Simulation summary

Calculations on rhombohedral In6GaP7 (R3) with HSE06 hybrid DFT yield a computed Eg^dir of 1.545 eV.

With PET-OMat-S (machine-learned potential), we obtain for rhombohedral ordered AlP0.8Sb0.2 (R3m) (-0.75% [0001] uniaxial strain) an E_strain of 0.509 meV/atom and a uniaxial stress (+ tensile, − compressive) of -0.987 GPa.

With HISS, we obtain for tetragonal USbBi (P4/nmm) (+3.6% biaxial (001) strain at constant perpendicular cell length) a magnetization M of 0.00 μB/atom.

With mBEEF, we obtain for rhombohedral ScInGaTiO6 (R3) a density of states within about 0.2 eV of the Fermi energy of 0.163 states/eV per atom, a degree of spin polarisation around EF of 94.91 % and a largest on-site spin moment of 0.892 Bohr magnetons.

Calculations on tetragonal Ir2PtCu (P4/mmm) with DFT (PBEsol) yield a formation energy per atom of 0.17 eV/atom.

With MACE-MPA-0 (machine-learned potential), we obtain for orthorhombic MoCo5 (Cmmm) a softest optical mode frequency at q = 0 (negative if unstable) of 126.8 cm⁻¹.

Calculations on RuP (Pnma) (at 4 GPa) with vdW-DF3-opt2 yield a computed energy band gap of 0.00 eV.

With mBEEF, we obtain for rhombohedral Ti2Co3Cu (R-3m) (remark: doubtful) a formation energy per atom of -0.27 eV/atom.

With DFT (PBEsol), we obtain for hexagonal Ca9Te2SeC9 (P-62m) a formation energy per atom of -0.51 eV/atom.

Calculations on rhombohedral PbHfS3 (R3c) with vdW-DF3-opt2 yield a computed Eg^dir of 1.373 eV.

Calculations on tetragonal Cu2GaVS4 (I-4) with PBEsol+DMFT yield a largest screened d-shell local moment in the paramagnetic phase of 2.068 Bohr magnetons and a max. d-shell μ_inst of 2.378 Bohr magnetons.

With Stillinger-Weber (force field), we obtain for 9R-ZnS a G_Hill of 22.21 GPa, a Hill Young's modulus EH of 60.97 GPa, a stiffness matrix element C11 of 111.0 GPa, a stiffness matrix element C12 of 64.94 GPa, a stiffness matrix element C13 of 63.15 GPa and a stiffness matrix element C33 of 111.4 GPa. In experiments on ZnS (phase not stated), the Young's modulus is 74.5 GPa (FLIR grade). In experiments on ZnS (sphalerite, F-43m), the shear modulus is 32.3 GPa (isotropic polycrystal average).

Calculations on tetragonal BaSr2Bi2O6 (I4/mmm) with r2SCAN meta-GGA yield a me* of 0.59 m_0.

Calculations on monoclinic K2AgAuSe2 (C2/m) (same cell size and shape as K2AgAuS2) with r2SCAN meta-GGA yield a hole conductivity effective mass (directional harmonic mean) of 0.757 m_0, a G_Hill of 11.02 GPa, a Hill Young's modulus EH of 29.45 GPa, a Poisson's ratio (Hill) of 0.337 and a longitudinal sound speed in the polycrystalline material of 2.832 km/s.

Calculations on Rb4BeAsP (R3m) with rSCAN yield a hole conductivity effective mass (directional harmonic mean) of 1.926 m_0.

Calculations on orthorhombic Ag2CdSnSe3Te (Ama2) with HSE06 hybrid DFT yield a computed energy band gap of 0.00 eV.

With r2SCAN meta-GGA, we obtain for Sc4ZrO (C2/c) (+1.5% uniaxial strain along [100]) a cell volume per atom of 20.1 Å3/atom.

Calculations on triclinic ZrICl (P-1) with PET-MAD-S 1.6+D3(BJ) (machine-learned potential) yield a K0 of 28 GPa.

Calculations on 4H-GeC with r2SCAN meta-GGA (remark: without LO-TO splitting) yield an ω_max(Γ) of 785 cm⁻¹.

Calculations on rhombohedral CsSbSeTe (R3m) with r2SCAN meta-GGA yield a computed Eg^dir of 1.543 eV.

With DFT (PBEsol), we obtain for tetragonal LaYO2Te (I4mm) ((001) plane strained biaxially by -0.8%) a hole conductivity effective mass (directional harmonic mean) of 0.447 m_0, an E_strain of 1.503 meV/atom and an average in-plane stress (σxx + σyy)/2 (tensile > 0) of -1.516 GPa.

With DFT (PBEsol), we obtain for AgLuS2 (R-3m) a softest optical mode frequency at q = 0 (negative if unstable) of 40.93 cm⁻¹.

With vdW-DF-cx, we obtain for orthorhombic HfPtO4 (Cmmm) (initially P2/m) (remark: doubtful: it includes the strain energy of another functional's geometry) a total energy with respect to the I41md structure of -23.48 meV/atom.

Calculations on wolframite-type FeNbO4 ((001) plane strained biaxially by -1%) with DFT (PBEsol) yield a magnetization M of 0.83 μB/atom.

With DFT (PBEsol), we obtain for Cd7O3Te4 (R3m) a density of states within about 0.4 eV of the Fermi energy of 0.170 states/eV per atom.

Calculations on tetragonal ZnY2GeN4 (I-42m) with DFT (PBEsol) yield a G_Hill of 29.00 GPa, a Hill Young's modulus EH of 80.90 GPa, a stiffness matrix element C11 of 159.4 GPa, a stiffness matrix element C12 of 114.4 GPa and a stiffness matrix element C13 of 113.2 GPa.

Calculations on monoclinic ordered Ba0.5Sr0.5SbO3 (Cm) with MACE-MPA-0 (machine-learned potential) yield a G_Hill of 35.98 GPa, a Hill Young's modulus EH of 97.35 GPa, a Poisson's ratio (Hill) of 0.353, a longitudinal sound speed in the polycrystalline material of 5.103 km/s, an aggregate shear-wave velocity VS of 2.432 km/s and an elastic-constant Debye temperature TD of 327.3 K.

Calculations on tetragonal Ba2Y2Sn2O (I4/mmm) with LAK (remark: doubtful: it includes the strain energy of another functional's geometry) yield a formation energy per atom of -1.46 eV/atom.

With HSE06+D3, we obtain for rhombohedral La2Te2S (R-3m) a D_calc of 5.268 g cm⁻³, a mean nearest-neighbour (NN) spacing of 3.090 Å, a cell parameter a of 4.469 Å, a lattice parameter c of 30.89 Å and an average nearest-neighbor distance at the 6-coordinate La site of 3.104 Å.

With DFT (PBEsol), we obtain for monoclinic MgBe3Ge4P8 (C2) ((001) plane strained biaxially by -2.25%) a cell volume per atom of 17.8 Å3/atom.

With HSE06 hybrid DFT, we obtain for Sr4N2FCl (R-3m) a D_calc of 4.272 g cm⁻³, a mean nearest-neighbour (NN) spacing of 2.684 Å, a cell parameter a of 3.831 Å, a lattice parameter c of 39.71 Å and an average nearest-neighbor distance at the 6-coordinate Cl site of 3.127 Å.

Calculations on rhombohedral PbSrPBr (R3m) with MS0 yield a median optical transition energy of 4.541 eV.